Computed values

HSE06 predicts that GaI2 in R3c has a calculated smallest direct gap of 3.07 eV, a calculated Eg^SOC of 2.85 eV and a calculated direct gap Eg,dir with spin-orbit coupling included of 2.96 eV.
r2SCAN predicts that Sc5Ni4Pt in P4/mmm has a R(450 nm) of 34 %, a R(550 nm) of 34 %, a R(633 nm) of 43 % and a R(650 nm) of 46 %.
r2SCAN gives VPt in Pmma a DOS at EF with SOC of 0.67 per eV per atom and a cohesion energy calculated with SO coupling of 5.53 eV atom⁻¹.
r2SCAN predicts that HfZrZn2 in P4/mmm has a Hf 5d partial density of states at the Fermi level per eV per Hf atom of 0.30, a Zr 4d partial density of states at the Fermi level per eV per Zr atom of 0.32 and a Zn 3d partial density of states at the Fermi level per eV per Zn atom of 0.005.